DFT results

With HSE, we obtain for Ti6Ga2Se (Fm-3m) a unit-cell parameter a of 8.588 Å, a crystal density of 5.302 g cm⁻³, an average distance from each atom to its closest neighbor of 2.541 Å and a Ga–neighbour distance averaged over the 12 closest atoms of 3.047 Å.